{"compound": "abstraction AlH(CH3)2(g) + Br(g) → AlH(CH2)(CH3)(g) + HBr(g)", "method": "transition-state theory with Eckart tunneling on PBE0-D3(BJ)//ωB97X-D3(BJ)", "remark": "the pair may be trapped as a complex", "base-10 logarithm of the limiting high-pressure rate constant k∞ in cm³ molecule⁻¹ s⁻¹ at 100 °C": -14.5, "base-10 logarithm of the limiting high-pressure rate constant k∞ in cm³ molecule⁻¹ s⁻¹ at 200 °C": -13.6, "base-10 logarithm of the limiting high-pressure rate constant k∞ in cm³ molecule⁻¹ s⁻¹ at 300 °C": -13.0, "base-10 logarithm of the limiting high-pressure rate constant k∞ in cm³ molecule⁻¹ s⁻¹ at 400 °C": -12.6}
{"compound": "vapor-phase conversion of NbCl5 and GeH4 into NbHCl4 and GeH3Cl by exchange of ligands", "method": "transition-state theory with Eckart tunneling on PBE0-D3(BJ)//ωB97X-D3(BJ)", "remark": "not checked against measurements", "base-10 logarithm of the limiting high-pressure rate constant k∞ in cm³ molecule⁻¹ s⁻¹ at 100 °C": -24.8, "base-10 logarithm of the limiting high-pressure rate constant k∞ in cm³ molecule⁻¹ s⁻¹ at 200 °C": -22.3, "base-10 logarithm of the limiting high-pressure rate constant k∞ in cm³ molecule⁻¹ s⁻¹ at 300 °C": -20.6, "base-10 logarithm of the limiting high-pressure rate constant k∞ in cm³ molecule⁻¹ s⁻¹ at 400 °C": -19.4}
{"compound": "the gas-phase silylation VCl4 + SiHCl3 → V(SiCl3)Cl3 + HCl", "method": "transition-state theory with Eckart tunneling on ωB97M-V//ωB97X-D3(BJ)", "remark": "not checked against measurements; spin-contaminated", "base-10 logarithm of the limiting high-pressure rate constant k∞ in cm³ molecule⁻¹ s⁻¹ at 100 °C": -38.9, "base-10 logarithm of the limiting high-pressure rate constant k∞ in cm³ molecule⁻¹ s⁻¹ at 200 °C": -33.7, "base-10 logarithm of the limiting high-pressure rate constant k∞ in cm³ molecule⁻¹ s⁻¹ at 300 °C": -30.2, "base-10 logarithm of the limiting high-pressure rate constant k∞ in cm³ molecule⁻¹ s⁻¹ at 400 °C": -27.8}
{"compound": "gas-phase silyl group transfer between MoF5 and SiHCl3 producing Mo(SiCl3)F4 and HF", "method": "transition-state theory with Eckart tunneling on PW6B95-D3(BJ)//ωB97X-D3(BJ) (ωB97X-V for some structures)", "remark": "not checked against measurements", "base-10 logarithm of the limiting high-pressure rate constant k∞ in cm³ molecule⁻¹ s⁻¹ at 100 °C": -35.2, "base-10 logarithm of the limiting high-pressure rate constant k∞ in cm³ molecule⁻¹ s⁻¹ at 200 °C": -31.0, "base-10 logarithm of the limiting high-pressure rate constant k∞ in cm³ molecule⁻¹ s⁻¹ at 300 °C": -28.3, "base-10 logarithm of the limiting high-pressure rate constant k∞ in cm³ molecule⁻¹ s⁻¹ at 400 °C": -26.3}
{"compound": "YCl3 + HCOOH → Y(HCOO)Cl2 + HCl (gas-phase protonolysis)", "method": "transition-state theory with Eckart tunneling on PW6B95-D3(BJ)//ωB97X-D3(BJ)", "remark": "the same calculation in ωB97M-V missed its lab check on rates; in ωB97M-V at 300 °C it's limited by collisions, so only an upper bound; overstated, as the saddle lies below the reactants", "base-10 logarithm of the limiting high-pressure rate constant k∞ in cm³ molecule⁻¹ s⁻¹ at 100 °C": -9.4, "base-10 logarithm of the limiting high-pressure rate constant k∞ in cm³ molecule⁻¹ s⁻¹ at 200 °C": -9.4, "base-10 logarithm of the limiting high-pressure rate constant k∞ in cm³ molecule⁻¹ s⁻¹ at 300 °C": -9.4, "base-10 logarithm of the limiting high-pressure rate constant k∞ in cm³ molecule⁻¹ s⁻¹ at 400 °C": -9.4}
{"compound": "vapor-phase H2S addition to WOF4 producing W(OH)(SH)F4", "method": "transition-state theory with Eckart tunneling on ωB97M-V//ωB97X-D3(BJ)", "remark": "not checked against measurements; may be far slower at low pressure", "base-10 logarithm of the limiting high-pressure rate constant k∞ in cm³ molecule⁻¹ s⁻¹ at 100 °C": -28.5, "base-10 logarithm of the limiting high-pressure rate constant k∞ in cm³ molecule⁻¹ s⁻¹ at 200 °C": -25.4, "base-10 logarithm of the limiting high-pressure rate constant k∞ in cm³ molecule⁻¹ s⁻¹ at 300 °C": -23.2, "base-10 logarithm of the limiting high-pressure rate constant k∞ in cm³ molecule⁻¹ s⁻¹ at 400 °C": -21.7}
{"compound": "insertion reaction SiHCl3 + SiHCl → SiHCl2SiHCl2 in the gas phase", "method": "transition-state theory with Eckart tunneling on PBE0-D3(BJ)//ωB97X-D3(BJ)", "remark": "the same calculation in ωB97M-V missed its lab check on rates; may be far slower at low pressure", "base-10 logarithm of the limiting high-pressure rate constant k∞ in cm³ molecule⁻¹ s⁻¹ at 100 °C": -13.0, "base-10 logarithm of the limiting high-pressure rate constant k∞ in cm³ molecule⁻¹ s⁻¹ at 200 °C": -13.3, "base-10 logarithm of the limiting high-pressure rate constant k∞ in cm³ molecule⁻¹ s⁻¹ at 300 °C": -13.4, "base-10 logarithm of the limiting high-pressure rate constant k∞ in cm³ molecule⁻¹ s⁻¹ at 400 °C": -13.5}
{"compound": "vapor-phase conversion of SiH(CH3)3 and SiH4 into SiH2(CH3)2 and SiH3CH3 by exchange of ligands", "method": "transition-state theory with Eckart tunneling on r2SCAN-D4//ωB97X-D3(BJ)", "remark": "not checked against measurements", "base-10 logarithm of the limiting high-pressure rate constant k∞ in cm³ molecule⁻¹ s⁻¹ at 100 °C": -52.6, "base-10 logarithm of the limiting high-pressure rate constant k∞ in cm³ molecule⁻¹ s⁻¹ at 200 °C": -44.3, "base-10 logarithm of the limiting high-pressure rate constant k∞ in cm³ molecule⁻¹ s⁻¹ at 300 °C": -38.9, "base-10 logarithm of the limiting high-pressure rate constant k∞ in cm³ molecule⁻¹ s⁻¹ at 400 °C": -35.1}